At the GGA-PBEsol level, interphase-boundary diffusion of Pd along coincidence-matched Cu(111)/N-terminated WC-prototype TaN(0001) (commensurate 4:3 interface supercell, rotated 30°, TaN strained -0.6%/-0.6%) (remark: the same calculation in r2SCAN missed its lab check; an idealized interface) shows an activation energy Q for diffusion parallel to [1̄01], incl. any defect formation of 1.69 eV, an activation energy Q for diffusion parallel to [12̄1], incl. any defect formation of 1.69 eV, a minimum activation energy over directions, referenced to bulk diffusion of -0.51 eV and a minimum Qgb plus segregation energy, relative to lattice diffusion of -0.54 eV.